Compound, Space group, System, Method, Remark, Surface energy [J m-2]
CaZn2AlSi(100) slab, "Imm2, No. 44", film thickness 12.0 Å, PET-OMat-S (machine-learned potential), -, 0.88
Fe4ZnGa(010) slab, "C2/m, No. 12", film thickness 4.0 Å, DFT-PBEsol, -, 2.27
Ba3FeSb2O6(10-10) slab, "P-3m1, No. 164", film thickness 15.0 Å, DFT-r2SCAN, not the ground state, 0.47
MgIrRhAl(110) slab, "F-43m, No. 216", film thickness 10.7 Å, DFT-HSE06, doubtful: it includes the strain energy of another functional's geometry, 2.16
HfCoPt2(100) slab, "I4/mmm, No. 139", film thickness 5.8 Å, DFT-PBEsol, -, 2.66
HfZrN2, Pmmn, "(100) surface, 14.1 Å film", r2SCAN+D3(BJ), -, 3.04
TiIr3(10-11) slab, "P63/mmc, No. 194", film thickness 9.6 Å, DFT (LDA), doubtful: it includes the strain energy of another functional's geometry, 3.70
Y2Cu6Al(11-20) slab, "P-3m1, No. 164", film thickness 10.7 Å, SOGGA, doubtful: it includes the strain energy of another functional's geometry, 1.65
CaScB4(11-20) slab, "P6/mmm, No. 191", film thickness 7.9 Å, DFT-r2SCAN, -, 2.17
TiCrC(11-20) slab, "R3m, No. 160", film thickness 8.9 Å, DFT-PBEsol, -, 3.12
TaNb11(001) slab, "Immm, No. 71", film thickness 4.9 Å, MACE-MPA-0 (machine-learned potential), -, 2.26
Cs2Al2P2S(010) slab, "C2/m, No. 12", film thickness 9.9 Å, DFT-PBEsol, -, 0.47
CsRb2LaF6, C2/m, "(010) surface, 7.0 Å film", DFT-PBEsol, -, 0.16
FePt4Pd4(110) slab, "I4/mmm, No. 139", film thickness 17.4 Å, optPBE-vdW, doubtful: it includes the strain energy of another functional's geometry, 1.70
yttrium tantalate(110) slab, "I41md, No. 109", film thickness 12.2 Å, SevenNet-0 (machine-learned potential), -, 0.78
BaNiSi, P4/nmm, "(101) surface, 11.1 Å film", DFT-PBEsol, -, 0.76